GGA-PBEsol gives orthorhombic AgHS(1 1 0) surface (space group Ama2) (film thickness 10.8 Å) an ionization energy of 5.24 eV. HSE gives the (001) surface of LaSbO4 (space group C2/c) (10.2 Å film) an ionization energy of 6.67 eV.